DFT results

r²SCAN run on Sc2Zr3Ge4 in P21/c finished: calculated band gap = 0.0 eV
r²SCAN run on Zn3Zr3Hf2 in Immm, #71 finished: calculated band gap = 0.0 eV